Within rev-vdW-DF2//r2SCAN+rVV10, the reaction HCl(g) → HCl(surface, split or whole) on reconstructed hydroxylated tetragonal SrTiO3(001), SrO-terminated, with OH bridging two Sr and lattice OH, after adsorbing 3.3 HCl per nm² (A = 1.21 nm² per surface cell) (remark: not checked against measurements; a rebuilt layer, which a real surface needn't reach) is found to have a mean reaction energy (from zero up to this coverage) of -1.75 eV and a mean reaction energy (from 1.7 per nm² up to this coverage) of -1.61 eV. the reaction Si2H6* → 2 SiH3* on Ni-terminated δ-Ni2Si(100) (axes b < a < c) precovered with 2.9 CH2CHCH2 per nm² (lateral cell area: 1.05 nm²) was studied in rev-vdW-DF2 (remark: not checked against measurements; the layer rearranges into a higher form than its reference, and a lower one may exist; it may split as it lands), where its reaction energy (each species adsorbed separately) equals -0.51 eV. An O atom (bonded to 2 In and 1 Ga at 1.80 to 2.18 Å) in a-InGaO (In:Ga = 1:5) (defect-free, melt-quenched sample 8) was studied in HSE06 on r2SCAN geometries (remark: such values missed their lab check; a learned potential made the glass), where its quadrupole coupling C_Q of ¹⁷O equals 3.97 MHz. Ar diffusion in bulk Rh was studied in RPBE (remark: the same calculation in r2SCAN missed its lab check), where its energy of the substitutional Ar above the most stable state of Ar there equals 0.00 eV and its energy of the pair of substitutional Ar and a vacancy on Rh sites above the most stable state of Ar there equals 0.38 eV. Within DD-r2SCAN, Ca on Ga's site in β-Ga2O3 in C2/m (on the Ga site with 6 O neighbours at a mean 2.00 Å, net spin 2 μB at charge +1 and 1 μB at charge 0, in a metastable form at charge 0) (remark: the carrier changes its orbital on the way; the host also self-traps holes; such barriers missed their lab check, and real ones can be far lower) is found to have a Marcus capture barrier (hole capture at charge 0) of 0.00 eV. An O atom (bonded to 3 In; 2.65 Å from the defect) at an O vacancy holding two H (charge 0; as two H on metals; the missing O was bonded to 1 In and 3 Zn; nearest metals In at 2.0 Å, Zn at 2.1 Å, Zn at 2.1 Å, Zn at 2.3 Å and In at 3.3 Å) in a-InZnO (In:Zn = 1:3) was studied in r2SCAN (remark: not checked against measurements; a learned potential made the glass; with the core hole its sign may differ), where its initial-state O 1s binding-energy shift (relative to its element's mean in the defect-free film) equals -0.74 eV and its initial-state O 1s binding-energy shift (relative to the same atom without the defect) equals 0.06 eV. A surface Cu atom (bonded to O, and to F of the adsorbate; 0.7 Å below the adsorbate-free surface's top heavy atom) beside reacted HF (split into F (on Cu) and H (on O)) on bare Cu2O(111) surface (adsorption density 0.81 nm⁻²) was studied in r2SCAN+rVV10 (remark: another termination may be more stable; the surface is metastable, as it has a lower form; includes a rearrangement of the slab; other products may be lower), where its bond length Cu-O equals 1.84 Å and its bond length Cu-F (to the adsorbate) equals 1.79 Å. Arsenic-site silicon next to a gallium-on-arsenic antisite defect in zincblende gallium arsenide (charge 0, spin 1/2, about C1 symmetry, nucleus: Si with 4 Ga at 2.36 to 2.45 Å, part of the defect, 4.09 Å from the atom with the most spin) was studied in DD-PBE0 on HSE06 geometries (remark: sensitive to the k-mesh), where its net spin on the atom (in its Voronoi cell) equals 0.008 electrons. The reaction Y* + F* + HNMe2(g) → Y(NMe2)* + HF(g) at a top Y atom (originally bonded to 3 O and 3 F) on fluorinated bixbyite Y2O3(111), with 3.1 F per nm² (1.94 nm² cell) was studied in r2SCAN+rVV10 (remark: not checked against measurements), where its reaction energy of the ligand's uptake equals 2.02 eV. gaseous RhCp(CO)(thf) (name: carbonyl(cyclopentadienyl)(tetrahydrofuran)rhodium) was studied in binary-encounter-Bethe (BEB) theory on G0W0 levels//ωB97X-D3(BJ) (remark: not checked against measurements), where its peak total electron-impact ionization cross section equals 36.4 Å² and its electron energy at the peak of the ionization cross section equals 75 eV. BCl3 on the bare TaC(100) surface (adsorbed as the whole molecule, 0.78 per square nanometre) was studied in r2SCAN+rVV10, where its net Bader charge on the adsorbate equals -0.12 e and its work function change on adsorption equals 0.42 eV. Within r2SCAN, NbC in Fm-3m (in tension along [110], other stresses relaxed) (remark: past the first instability in r2SCAN) is found to have a stiffness of the softest long-wavelength acoustic wave (at 10% tensile strain) of 120.5 GPa, a stiffness of the softest long-wavelength acoustic wave (at 12.5% tensile strain) of 98.0 GPa, a stiffness of the softest long-wavelength acoustic wave (at 20% tensile strain) of 32.8 GPa and a stiffness of the softest long-wavelength acoustic wave (at 32.5% tensile strain) of -11.4 GPa.